Calculated properties

r²SCAN run on tetragonal PbZr2O2 [I4/mmm] finished: CIELAB lightness L* = 67, CIELAB red-green coordinate a* = -1, CIELAB b* = -11, C*ab = 11
r2SCAN+rVV10 shifted to the HSE06 gap run on monoclinic K4Ba2SnP4 [Cc] finished: n (λ = 589 nm, E at 7° to a) = 2.82, refractive index at 589 nm for light polarized nearly perpendicular to the ab plane = 2.91, refractive index along the b axis at 589 nm = 2.93